Calculated properties

PBEsol predicts that ordered PbCdS₀.₅Se₁.₅ (space group R3m) has an enthalpy of formation of -0.51 eV per atom. PBEsol gives Cu2MnZrS4 (space group Fmm2) a maximum site-projected spin moment of 3.900 μ_B and a directionally averaged hole effective mass (harmonic mean) of 1.010 m0. HISS+SOC predicts that LaCu₂InO₄ (space group P3̄m1) (+3% biaxial strain in the (0001) plane, other dimensions held) has a lowest ω_opt(Γ) (< 0 if imaginary) of 38.62 cm-1. r²SCAN predicts that CoPdNi4 (space group Cmmm) (+1.5% biaxial strain in the (001) plane) has a lowest ω_opt(Γ) (< 0 if imaginary) of 140.8 cm-1. SevenNet-l3i5 (machine-learned potential) predicts that Rb₃Br₂Cl (space group Cmcm) has a lowest ω_opt(Γ) (< 0 if imaginary) of 42.13 cm-1. PBEsol gives ilmenite-type ZnTiO3 (space group R-3) (+1.5% uniaxial strain along [0001]) (remark: without LO-TO splitting) a highest optical phonon frequency at Γ of 686 cm-1. PET-OMAD-S (machine-learned potential) predicts that LiZnSn (space group F-43m) (remark: without LO-TO splitting) has a highest optical phonon frequency at Γ of 403 cm-1. r²SCAN predicts that V2SiMoC4 (space group P3m1) (-1.5% biaxial strain in the (0001) plane, other dimensions held) (remark: without LO-TO splitting) has a highest optical phonon frequency at Γ of 781 cm-1. SCAN0 predicts that Ba₂H₂O₂ClBr (space group P3m1) has a cell volume per atom of 22.5 Å3/atom. r²SCAN gives Ti₅Mo (space group P1̄) a cell volume per atom of 16.8 Å3/atom. r²SCAN gives Cr₃Co₆InGa₂ (space group Immm) a density of states within about 0.4 eV of the Fermi energy of 0.886 states/eV per atom, a spin polarization near the Fermi level of 43.06 %, a highest Γ-point phonon frequency of the simulation cell of 285.9 cm-1, a maximum site-projected spin moment of 1.878 μ_B and an energy relative to the composition-weighted average of CrCo₂In and CrCo₂Ga in their Fm3̄m forms of 11.59 meV per atom. optB88-vdW predicts that CsBiS₂ (space group R3m) has a computed E_gap of 1.26 eV. In the lab, CsBiS2 (β, CsSbS2 type, P21/c) shows a band gap of 1.43 eV.